an Al atom dissolved interstitially in amorphous Y2O3 (charge q = +3, average of all cells) was studied in HSE06 on r2SCAN geometries (remark: not checked against measurements; a learned potential made the glass; may be too low, as a lower state was found), where its diffusion barrier for 10 Å of travel starting at the global-minimum site equals 3.79 eV. An O atom (bonded to 2 In, 1 Ga and 1 Zn; 3.10 Å from the defect) at an O vacancy (charge +2; the missing O was bonded to 1 In, 1 Ga and 2 Zn; nearest metals Zn at 2.3 Å, In at 2.7 Å, Zn at 2.7 Å, Ga at 2.9 Å and Ga at 3.3 Å) in amorphous In-Ga-Zn oxide (In:Ga:Zn = 3:1:2) was studied in LAK on r2SCAN geometries (remark: such values missed their lab check; a learned potential made the glass), where its ¹⁷O quadrupolar coupling constant C_Q equals 3.37 MHz. an extra Mg atom in amorphous Al3O3N (charge +2, mean over cells' lowest sites) was studied in DFT (r2SCAN) (remark: a learned potential made the glass), where its Bader charge of Mg equals 1.75 e and its spin moment of the whole cell (N↑ − N↓) equals 0 μ_B. the gas-phase reaction Mo(CO)5(PMe3) → Mo(CO)5 + PMe3 was studied in a collision-limit estimate on PBE0-D3(BJ) (remark: not checked against measurements), where its log10 of the upper-bound first-order rate constant (s⁻¹) in the high-pressure limit at 200 °C equals -4.2, its log10 of the upper-bound first-order rate constant (s⁻¹) in the high-pressure limit at 300 °C equals -0.3 and its log10 of the upper-bound first-order rate constant (s⁻¹) in the high-pressure limit at 400 °C equals 2.4. a single gas-phase pair of neutral Si and Ca atoms (pair energy minus the sum of the isolated-atom energies, lowest state found) was studied in scalar-relativistic PBE0 (remark: not checked against measurements), where its pair potential V(r) at r = 1.6 Å equals 6.820 eV, its pair potential V(r) at r = 1.8 Å equals 3.202 eV, its pair potential V(r) at r = 2 Å equals 1.192 eV, its pair potential V(r) at r = 2.2 Å equals -0.242 eV and its pair potential V(r) at r = 2.4 Å equals -1.214 eV. one Li atom on a substrate-free 1H-WS2 single layer with an isolated S vacancy in the upper atomic plane of S was studied in rev-vdW-DF2 on r2SCAN+rVV10 geometries (remark: the same calculation in r2SCAN+rVV10 missed its lab check), where its −ΔE_ads at the most stable site, relative to the free atom equals 2.26 eV and its energy of the lowest-energy site referenced to the adatom on the pristine sheet equals -0.97 eV. Within binary-encounter-Bethe (BEB) theory on Hartree-Fock orbitals with an ωB97M-V threshold, gaseous TiCl4(NCMe) (name: (acetonitrile)tetrachlorotitanium) (remark: not checked against measurements; Hartree-Fock's electronic state may differ from DFT's) is found to have a maximum total electron-impact ionization cross section of 21.2 Å² and an electron ionization (EI) cross-section peak energy of 74 eV. Within optB88-vdW//r2SCAN+rVV10, the reaction [C4H9S]* + MoO2Cl2 → Cl* + [C4H9S]MoO2Cl at a full inhibitor layer of butanethiol (bound by BuSH → C4H9S* + ½ H2; 5.4 per nm²), less one molecule per cell, on clean Pt(111) (A = 1.67 nm² per cell) (remark: not checked against measurements; the separated products may be too high) is found to have a ΔE_r for non-interacting reactants going to non-interacting products of 1.44 eV. Within HSE06 on r2SCAN geometries, an O atom (bonded to 1 In, 1 Ga and 1 Zn; 2.77 Å from the defect) at an O vacancy (charge 0; the missing O was bonded to 1 In, 1 Ga and 2 Zn; nearest metals Ga at 1.7 Å, In at 1.8 Å, Zn at 2.5 Å, Zn at 2.6 Å and Ga at 3.4 Å) in amorphous InGaZnO4 (cooled at 270 K/ps) (remark: such values missed their lab check; a learned potential made the glass) is found to have a ¹⁷O quadrupolar coupling constant C_Q of 5.72 MHz. Within LAK on r2SCAN geometries, a Ga atom (neighbours O at 1.83, 1.85, 1.87 and 1.89 Å; nearest metal Ga at 3.07 Å; 4.64 Å from the defect) at an O vacancy (charge +1; the missing O was bonded to 3 Ga; nearest metals Ga at 1.8 Å, Ga at 1.9 Å, Ga at 2.5 Å, Zn at 3.1 Å and Ga at 3.4 Å) in amorphous Ga-Zn-O with Ga:Zn = 5:1 (remark: a learned potential made the glass; this form is never the stable one in HSE06) is found to have a s-channel spin population in the atom's projector augmented-wave sphere of 0.003 electrons, a spin-up minus spin-down p occupancy of the atom's PAW sphere of 0.004 electrons and a n_d↑ − n_d↓ in the atom's PAW sphere of 0.001 electrons. the fifth transition state in the aqueous cleavage of the Si-O bond of SiF3-OB(OH)2 (a cluster model of borosilicate glass) by H3PO4 (3 further explicit waters, etchant at 1 mol/L, associative path; at this point: Si-O breaks and H transfer) was studied in B3LYP-D4/C-PCM, where its Si–O(leaving group) distance equals 2.668 Å and its magnitude of the imaginary wavenumber equals 38 cm^-1. Ti_Ga + H near the interface of amorphous Al2O3 on amorphous InGaZnO4 (a-InGaZnO4 side of interface 1, d = 2.2 Å) was studied in DFT (r2SCAN) (remark: one site in one model; not checked against measurements), where its passivation energy with respect to molecular H2 for E_F at midgap of amorphous InGaZnO4 (exothermic < 0) equals -1.52 eV. ZrGeSb [No. 129] (cell and coordinates from the r²SCAN meta-GGA) was studied in PBEsol + Boltzmann transport with a constant mean free path (remark: not checked against measurements), where its transverse Lorentz-force magnetoresistance Δρ/ρ (mean over three axes, B × MFP = 100 T nm) equals 1.4 %, its transverse Lorentz-force magnetoresistance Δρ/ρ (mean over three axes, B × MFP = 1000 T nm) equals 43 %, its three-axis-averaged longitudinal orbital magnetoresistance at Bλ = 100 T·nm equals 0.63 % and its three-axis-averaged longitudinal orbital magnetoresistance at Bλ = 1000 T·nm equals 15 %. Al(CH2CHCH2)(C2H5)2* dissociation into Al(CH2CHCH2)(C2H5)* and C2H5* on the Al/Ir-terminated IrAl(110) surface was studied in optB88-vdW//rev-vdW-DF2 (remark: this method puts whole depositions too far uphill), where its Δ_rE for separately adsorbed species equals -0.30 eV. The Ag interstitial (Ag_i) in NiSi (nickel monosilicide) [No. 62] was studied in optB86b-vdW on r2SCAN geometries (remark: not checked against measurements; it pushes an atom of Ni off its site), where its Ag defect formation energy (reference: elemental bulk Ag) equals 2.63 eV. Within rev-vdW-DF2, CH2C(C)CH2O* → CH2C(C)CHO* + H* on Ru(10-15) is found to have a length of the breaking C-H bond in the transition state of 1.45 Å, a ν_imag of the transition state (magnitude, slab frozen) of 926 cm^-1, a Q_ads^TS (Bader, net) of -1.19 e and a ZPE correction to the forward barrier of -0.22 eV. Within rev-vdW-DF2, the elementary step WOF4* + SiCl3* → WOF3* + SiCl3F* on Si-terminated tetragonal WSi2(112) (remark: further bonds break past the saddle) is found to have a length of the breaking W-F bond in the transition state of 2.22 Å, a forming F-Si bond distance at the TS of 1.93 Å, a ν_imag of the transition state (magnitude, slab frozen) of 85 cm^-1, a Q_ads^TS (Bader, net) of -0.79 e and a ZPE correction to the forward barrier of -0.03 eV. the gas-phase reaction SiH3(NEt2) → SiH3(NHEt) + C2H4 was studied in ωB97M-V//PBE0-D3(BJ) (remark: not checked against measurements), where its single-step enthalpy barrier at 298 K equals 285.7 kJ mol⁻¹, its single-step Gibbs free energy barrier at 298 K and 1 bar equals 287 kJ mol⁻¹, its single-step Gibbs free energy barrier at 500 K and 1 bar equals 287 kJ mol⁻¹ and its single-step Gibbs free energy barrier at 700 K and 1 bar equals 287 kJ mol⁻¹. Within hybrid DFT (HSE06), wurtzite AlN (stress-free, single domain) is found to have an elastic constant C11 of 407 GPa, an elastic constant C12 of 141 GPa, an elastic constant C13 of 109 GPa, an elastic constant C33 of 381 GPa and an elastic constant C44 of 123 GPa. the gas-phase reaction [MoI5]2 → 2 MoI5 was studied in a collision-limit estimate on ωB97M-V//PBE0-D3(BJ) (remark: not checked against measurements; spin-contaminated; a ground state's spin is unsure; at the collision or kT/h limit), where its log10 of the upper-bound first-order rate constant (s⁻¹) in the high-pressure limit at 200 °C equals 13.0. Within scalar-relativistic r2SCAN, a single gas-phase pair of neutral Cl and Ti atoms (lowest state identified, spin-unrestricted SCF) is found to have an expectation value of S² at a separation of 0.2 Å of 3.75, an expectation value of S² at a separation of 0.25 Å of 0.75, an expectation value of S² at a separation of 0.3 Å of 0.75, an expectation value of S² at a separation of 0.35 Å of 0.75, an expectation value of S² at a separation of 0.4 Å of 0.75 and an expectation value of S² at a separation of 0.45 Å of 1.06. Within DLPNO-CCSD(T)/CBS//B3LYP-D4 plus ωB97M-V/SMD solvation, the aqueous cleavage of the Si-C bond of Si(OH)2F-CH3 (a cluster model of a low-k organosilicate) by F⁻ (3 further explicit waters, etchant at 1 mol/L, associative path) (remark: this method missed its lab check) is found to have a complexation free energy at 25 °C (reactant complex minus separated reactants) of 21.0 kJ mol⁻¹, a Gibbs energy of activation Δ‡G for TS1 measured from the isolated reactants (formation of the Si-F bond, 25 °C) of 41.5 kJ mol⁻¹, a free energy of the adduct intermediate relative to the isolated reactants at 25 °C of 21.0 kJ mol⁻¹, a Gibbs free energy of TS2 (Si–C bond cleavage with 2 H transfers) relative to the separated reactants at 25 °C of 176.7 kJ mol⁻¹ and a Gibbs free energy of the product complex relative to the separated reactants at 25 °C of -85.1 kJ mol⁻¹. the gas-phase reaction SiH3Ph → SiH2 + C6H6 was studied in PBE0-D3(BJ), where its imaginary frequency of the transition state (absolute value) equals 1028 cm^-1, its Si-H distance of the breaking bond at the TS equals 1.556 Å, its Si-C distance of the breaking bond at the TS equals 2.125 Å and its transition-state C-H bond length (bond being formed) equals 1.386 Å. Within LAK on r2SCAN geometries, a Ga atom (bonded to 4 O; 3.81 Å from the defect) (the lower in coupling of 2 such) at interstitial H (charge -1; as H on metal; nearest metals Zn at 1.6 Å, Zn at 1.7 Å, Zn at 2.9 Å, Ga at 3.2 Å and In at 3.5 Å) in a-InGaZnO (In:Ga:Zn = 1:1:4) (remark: such values missed their lab check; a learned potential made the glass; usually not the lowest form at this charge; includes a lasting rearrangement of the glass) is found to have a ⁷¹Ga C_Q of -19.0 MHz.